Simulation summary

HSE06 gives a substitutional fluorine impurity (F_O) in an amorphous oxide of In and Zn in the atomic ratio 1:2 (O site, first shell in the undefected cell: 2 Zn at 2.02, 2.04 Å + 2 In at 2.09, 2.16 Å) (remark: a learned potential made the glass; not checked against measurements; one site in one model) a Fermi level, counted upwards from the conduction band minimum, at which the ion takes two electrons and parts into a neutral O vacancy and a distant ion (charge +1) of 0.72 eV.